crystal, space group, theory, result
FeVSb2O8, P2, r²SCAN+U, calculated density 6.08 g/cm^3; energy relative to the most stable decomposition products 30 meV per atom
Sr2HgSn, Fm-3m, DFT (r2SCAN), calculated density 6.28 g/cm^3; energy relative to the most stable decomposition products -38 meV per atom; cohesive energy per atom 2.57 eV per atom
La2Fe2O3Te2, I4/mmm, DFT (r2SCAN), calculated density 6.58 g/cm^3; energy relative to the most stable decomposition products 88 meV per atom; cohesive energy per atom 5.46 eV per atom
K2CuVSe4, Fddd, DFT-PBE, calculated density 3.68 g/cm^3; energy relative to the most stable decomposition products -40 meV per atom; cohesive energy per atom 3.55 eV per atom